Formula & Symmetry & System & Method & Remark & Result \\
\hline
reaction NiCp(NO)* → Ni(Cp)* + NO* on Al-terminated Ni2Al3(10-11) & - & - & r²SCAN+rVV10//rev-vdW-DF2 & the same calculation in rev-vdW-DF2 missed its lab check; it probably has a faster way to split; only an estimate, as no saddle converged; further bonds break past the saddle & barrier height from the adsorbed reactant to the transition state 0.38 eV; apparent activation energy relative to the gas-phase reactant -3.23 eV \\
TiSi$_2$ & Cmcm & Cl in an interstitial position (Cl$_{\mathrm{i}}$), preferred site, Cl with 4 Si and 3 Ti as neighbors, host Si displaced from regular lattice positions & r2SCAN & - & lowest of the three local vibrational mode energies of Cl (host atoms fixed) 42 meV; Cl LVM energy (middle of 3 modes, fixed host) 50 meV; highest vibrational mode energy ħω of Cl (host atoms fixed) 51 meV \\
H$_2$PO$_4$⁻-mediated Si–N bond breaking in the Si(NH$_2$)F$_2$-N(SiH$_3$)$_2$ cluster model of silicon nitride in water & - & microsolvated by 3 extra waters, 1 mol/L etchant, associative route & ωB97M-V/C-PCM//B3LYP-D4 & this method missed its lab check; rough, as its top isn't a saddle; ωB97M-V's Si-N barriers are far below those from measured etch rates & ΔG‡ at 25 °C (maximum rise in G from the reactants or any prior minimum) 31.7 kJ/mol; log10 of the pseudo-first-order Eyring rate constant per bond in s⁻¹ at 25 °C and 1 mol/L etchant 7.2 \\
amorphous 2:3:1 indium-gallium-zinc oxide & - & O atom (bonded to 2 In, 1 Ga and 1 Zn; 2.69 Å from the defect) at an O vacancy holding one H (charge +1; as H on metal; the missing O was bonded to 3 In and 1 Ga; nearest metals In at 2.3 Å, In at 2.4 Å, Ga at 2.4 Å, In at 2.5 Å and Ga at 2.8 Å) & r2SCAN & not checked against measurements; a learned potential made the glass; without the cell's charged background, about 0.2 eV higher per unit of positive charge; with the core hole its sign may differ & initial-state contribution to the O 1s binding energy shift from the average over O atoms in the defect-free film -0.42 eV; O 1s binding energy shift without final-state effects, relative to the same atom in the absence of the defect 0.06 eV \\
a Ga vacancy near the interface of Al2O3 on In0.5Ga0.5As(110) & - & 5.0 Å into the In0.5Ga0.5As from interface 1, the upper (110) face of In0.5Ga0.5As against Al2O3, at a site bonded to 4 As, Fermi level at the VBM of In0.5Ga0.5As, against α-Ga & r2SCAN & one site in one model; includes a wider rearrangement of the stack; not converged with the cell's size; not checked against measurements & defect formation energy in charge state -3 3.32 eV \\
originally bare monoclinic HfO$_2$($\bar{1}$11) to which HF has been added at 0.8 per nm² & - & recoil ejection of Hf from the surface, outward kick perpendicular to the surface on the Hf atom (6 Hf-O plus 1 Hf-F surface bonds, 1.71 Å below the top atom), 1.31 nm² supercell at 0 K & r²SCAN molecular dynamics & not checked against measurements & outward E$_{kin}$ of HfFO(OH) after escape (estimate for 25.3 eV recoil) 1.52 eV; outward E$_{kin}$ of HfFO(OH) after escape (estimate for 25.54 eV recoil) 1.80 eV; outward E$_{kin}$ of HfFO(OH) after escape (estimate for 36.83 eV recoil) 13.54 eV \\
polar orthorhombic (Pca21) ZrO$_2$ with Ga on 12.5% of the cation sites and compensating vacancies on 3.12% of the O sites & - & (111) film, 0% biaxial strain, Zr$_{28}$Ga$_4$O$_{62}$ SQS cell, single domain, axis 1 = long axis, axis 3 ∥ P (fluorite reference) & LDA & not checked against measurements; the polar phase is strongly distorted & e33 -1.47 C m⁻²; e31 1.65 C m⁻²; e32 -2.32 C m⁻²; e15 0.06 C m⁻²; e24 0.77 C m⁻² \\
reaction SiH3Cl* → SiH2Cl* + H* on Si-terminated PtSi(011) (axes b < a < c) precovered with 3.8 CH3 per nm² & - & 1.58 nm² of surface per periodic cell & RPBE//rev-vdW-DF2 & - & reverse barrier referenced to the products adsorbed separately 1.39 eV \\
reaction HfBr* → Hf* + Br* on the Hf/N-terminated HfN(100) surface & - & - & rev-vdW-DF2 & - & d(Hf–Br) at the transition state for the bond being cleaved 3.87 angstrom; imaginary frequency of the transition state (magnitude, rigid slab) 10 cm⁻¹; total net Bader charge of the adsorbed species in the TS geometry -0.39 e; zero-point energy correction to the forward activation energy -0.01 eV \\
indium gallium oxide (amorphous, 2 In per 1 Ga) & - & O atom (bonded to 3 Ga; 2.50 Å from the defect) at an O vacancy holding one H (charge -1; as H on metal; the missing O was bonded to 2 In and 1 Ga; nearest metals Ga at 1.6 Å, In at 1.9 Å, In at 2.4 Å, In at 3.1 Å and Ga at 3.1 Å) & r2SCAN & such values missed their lab check; a learned potential made the glass; metals trap two of the electrons, and in HSE06 such forms are almost never as stable as charge +1 & C_Q (e²qQ/h) of ¹⁷O 5.62 MHz; electric-field-gradient (EFG) asymmetry η 0.65 \\
the aqueous cleavage of the Si-O bond of Si(OH)3-OSi(CH3)3 (a cluster model of a silylated oxide or low-k film) by HF & - & 3 further explicit waters, etchant at 1 mol/L, associative path & ωB97M-V/C-PCM//B3LYP-D4 & this method missed its lab check; the change with temperature is unreliable & log10 of the pseudo-first-order Eyring rate constant per bond in s⁻¹ at 80 °C and 1 mol/L etchant -0.8 \\
β-Si3N4 & P63/m & B on Si's site next to Hf on Si's site, charge 0, spin 1/2, about Cs symmetry, nucleus: Hf with 5 N at 1.97 to 2.62 Å, part of the defect, 2.04 Å from the atom with the most spin & DD-PBE0 on HSE06 geometries & - & integrated spin magnetization in the atom's Voronoi volume -0.008 electrons \\
Zn_5 on clean Ge(100)-p(2×2) with buckled dimers & - & most stable cluster geometry obtained, surface reaction not included & rev-vdW-DF2 & the same calculation in r2SCAN+rVV10 missed its lab check & average adatom–adatom binding energy per atom of the cluster, isolated-adatom reference (positive = attractive) 0.14 eV; formation energy per atom relative to the bulk metal 0.10 eV; per-atom atomization energy of the supported cluster, to free atoms and the bare surface 1.00 eV; energy to split into supported clusters of 3 and 2 atoms 0.34 eV \\
cubic Y$_2$O$_3$ & - & Zr-for-Y substitution (Zr$_{\mathrm{Y}}$), Y site type: 6 × O at mean 2.28 Å, spin polarization 1 μB at q = 0 and 0 μB at q = -1, metastable minimum used for q = -1 & DD-r²SCAN & a lower electronic state was found; such barriers missed their lab check, and real ones can be far lower & classical barrier for electron capture at charge state 0 (configuration-coordinate diagram) 0.08 eV; non-radiative electron-capture barrier by Marcus theory, starting from charge state 0 0.07 eV \\
PtAl2 & Fm-3m & fluorite-type structure, under a constant hydrostatic pressure of 8 GPa, in tension along [111], other stresses relaxed, stress and strain counted from the hydrostatic state & RPBE & past the first instability in r2SCAN & true stress at 10% elongation 10.1 GPa; true stress at 12.5% elongation 11.4 GPa; true stress at 15% elongation 13.1 GPa; true stress at 17.5% elongation 14.4 GPa; true stress at 20% elongation 15.3 GPa; true stress at 22.5% elongation 16.9 GPa \\
indium gallium oxide (amorphous, 3 In per 1 Ga) & - & O atom (bonded to 4 In; 2.60 Å from the defect) at an O vacancy (charge 0; the missing O was bonded to 4 In; nearest metals In at 1.8 Å, In at 2.0 Å, In at 2.4 Å, In at 2.6 Å and In at 3.3 Å) & r2SCAN & such values missed their lab check; a learned potential made the glass; it may ionize in a larger cell & C_Q (e²qQ/h) of ¹⁷O -2.29 MHz; electric-field-gradient (EFG) asymmetry η 0.29 \\
indium zinc oxide (amorphous, 1 In per 2 Zn) & - & O atom (bonded to 2 In and 3 Zn; 2.96 Å from the defect) at an O vacancy with one H 2.9 Å away (charge -1; as H on metal; the missing O was bonded to 1 In and 3 Zn; the metals nearest to the vacant site are Zn at 1.5 Å, Zn at 1.6 Å, Zn at 1.9 Å, In at 2.7 Å and In at 2.9 Å) & r2SCAN & not checked against measurements; a learned potential made the glass; metals trap two of the electrons, and in HSE06 such forms are almost never as stable as charge +1; without the cell's charged background, about 0.2 eV higher per unit of positive charge; with the core hole its sign may differ & initial-state contribution to the O 1s binding energy shift from the average over O atoms in the defect-free film 0.04 eV; O 1s binding energy shift without final-state effects, relative to the same atom in the absence of the defect 0.15 eV \\
GaN (P63mc) with P on 6.25% of the N sites (2.7×10²¹ cm⁻³) & - & periodic array of neutral dopants, at the undoped r2SCAN lattice, no spin-orbit coupling & r2SCAN & not checked against measurements & CB group velocity divided by that of the pristine host, corrected for supercell folding and taken at the level one electron per impurity atom would reach 1.01; spectral weight of the unfolded conduction band at the hypothetical E$_F$ for n = N$_{dopant}$ 81 %; phosphorus admixture in the conduction band at the level reached if each dopant gave one electron 0.9 %; pre-doping CB weight on the replaced atom at E$_F$ for 1 e⁻ per dopant 4.1 % \\
Si-N bond breaking by HF$_2$⁻(aq) in SiCN modeled as a SiF$_3$-N(CH$_3$)SiH$_3$ cluster & - & microsolvated by 3 extra waters, 1 mol/L etchant, associative route & ωB97M-V/SMD//B3LYP-D4 & this method missed its lab check; ωB97M-V's Si-N barriers are far below those from measured etch rates & gas-phase electronic contribution to the activation free energy at 25 °C -75.3 kJ/mol; implicit solvation contribution to the free energy barrier at 25 °C 45.8 kJ/mol; zero-point component ΔE$_{ZPE}$ of the Gibbs activation energy at 25 °C 6.4 kJ/mol; thermal enthalpy contribution to the Gibbs free energy of activation at 25 °C 2.0 kJ/mol; entropic barrier −TΔS‡ at 25 °C 49.2 kJ/mol \\
Zr diffusion along the coincidence interface of Cu(111) with β-Si$_3$N$_4$(0001) & - & domain-matched at 9:1 surface unit cells, 0° twist, Si$_3$N$_4$ carrying strains of -0.3% and -0.3% & PBEsol & the same calculation in r2SCAN missed its lab check; an idealized interface; may depend on the cell's width & E$_{seg}$ relative to the most stable bulk Cu site (negative = bound) -1.54 eV \\
Er-doped tetragonal (P42/nmc) HfO$_2$ with Er on 6.25% of cation sites and compensating vacancies on 1.56% of O sites & - & coherent with the (111) plane of the polar phase at +2% biaxial strain, in its own most stable orientation, one SQS supercell (Hf$_{30}$Er$_2$O$_{63}$) & r2SCAN & the same calculation in r2SCAN+rVV10 missed its lab check; the tetragonal cell is distorted, and is tetragonal only on average & energy difference from the polar Pca2_1 film, E − E$_{film}$(Pca2_1) 14.0 meV per formula unit \\
reaction 13/5 Ti5Si3(s) + SiH3Cl(g) → 11/5 Ti5Si4(s) + 1/2 TiCl2(s) + 3/2 TiH2(s) & - & - & rev-vdW-DF2 & not checked against measurements & reaction energy without zero-point or thermal corrections -3.24 eV; ΔG$_{rxn}$ (200 °C, each gas at 1 bar) -2.09 eV; ΔG$_{rxn}$ (300 °C, each gas at 1 bar) -1.87 eV; ΔG$_{rxn}$ (400 °C, each gas at 1 bar) -1.64 eV \\
gas-phase dissociative electron attachment e⁻ + YCp2H → YCpH + Cp⁻ & - & - & PBE0-D3(BJ)//ωB97X-D3(BJ) & not checked against measurements & 0 K thermochemical limit for the reaction 2.77 eV \\
wurtzite AlN & P63mc & Y on Al's site next to interstitial N, charge -3, atom: N with 5 Al at 2.00 to 2.02 Å, 1 Y at 2.13 Å and 3 N at 2.28 to 2.39 Å, part of the defect & PBEsol ΔSCF on r²SCAN geometries & such values missed their lab check & ΔBE(N 1s) vs. defect-free bulk -3.28 eV \\
cubic Sc$_2$O$_3$ & - & Al-vacancy pair (Al$_{\mathrm{Sc}}$–V$_{\mathrm{Sc}}$), charge state 0, C1 symmetry & RPBE at r²SCAN's lattice & - & ⟨d(Al–O)⟩ over 2 O neighbors of the defect Al 1.824 angstrom; O-O bond distance at the defect site 1.350 angstrom \\
Si(110) surface with each topmost Si atom bonded to one H atom & - & etch step (*Si)SiF3 → *SiF + SiF2(g) (SiF2 leaving; once the site has reacted with 2 HF), computational cell spanning 1.25 nm² in the surface plane & r²SCAN+rVV10 & may include the relief of strain in an etched pit & Si–F distance of the newly created bond at the product geometry 1.63 angstrom \\
ZrN(100) + 1.2 Cl/nm² (adsorbed on the bare surface) & - & reaction Cl(g) → Cl(surface), simulation cell with a 0.84 nm² cross-section parallel to the surface & r²SCAN+rVV10 & not checked against measurements & ΔE$_r$ averaged over coverage from 0 to this value -4.85 eV \\
monoclinic ZrO$_2$ & P2$_1$/c & Nb-vacancy pair (Nb$_{\mathrm{Zr}}$–V$_{\mathrm{Zr}}$), most favourable atomic arrangement for each defect charge & HSE06 & the supercell may bias an open shell's anisotropy; not checked against measurements & minimum principal component of the elastic dipole tensor, charge state -4, Fermi level at the valence band maximum (positive for expansion) -1.5 eV; elastic dipole tensor, middle principal component, q = -4, E$_F$ at VBM, positive if the defect expands the lattice 7.1 eV; maximum principal elastic dipole, charge -4, E$_F$ − E$_{VBM}$ = 0 (positive for expansion) 19.6 eV \\
TiB$_2$ & P6/mmm & vacancy-assisted Li migration, Ti-site substitutional–vacancy pair, vacancy also on the Ti site & optB86b-vdW on r²SCAN geometries & not checked against measurements; activation energies built on it missed their lab check & activation energy for migration within the (001) plane 4.93 eV; upper bound on the 3D migration barrier 8.47 eV; peak energy of the highest impurity–vacancy exchange step, measured from the most strongly bound impurity–vacancy pair 1.66 eV \\
wurtzite GaN & P63mc & Sc on Ga's site next to a vacancy of Ga, charge -1, spin 1, about Cs symmetry & HSE06 & - & N↑ − N↓ summed over all Ga atoms -0.03 electrons; N↑ − N↓ summed over all N atoms 2.02 electrons; N↑ − N↓ summed over all Sc atoms 0.00 electrons \\
the gas-phase ligand exchange ZrHF3 + SiH4 → ZrH2F2 + SiH3F & - & - & transition-state theory with Eckart tunneling on ωB97M-V//ωB97X-D3(BJ) & not checked against measurements & log10 of the high-pressure-limit rate constant (cm³ molecule⁻¹ s⁻¹) at 100 °C -27.2; log10 of the high-pressure-limit rate constant (cm³ molecule⁻¹ s⁻¹) at 200 °C -24.3; log10 of the high-pressure-limit rate constant (cm³ molecule⁻¹ s⁻¹) at 300 °C -22.3; log10 of the high-pressure-limit rate constant (cm³ molecule⁻¹ s⁻¹) at 400 °C -21.0 \\
In_Hf near the a-HfO$_2$/a-InGaZn$_4$O$_7$ interface & - & interface 2, depth 0.6 Å into a-HfO$_2$, 7 oxygen neighbors & HSE06 & one site in one model & total spin magnetic moment (q = -1) 0.00 Bohr magnetons; nearest-neighbour distance of the In atom (In–O), q = -1 2.069 angstrom; IAO atomic charge of In for the defect in charge state -1 1.11 e \\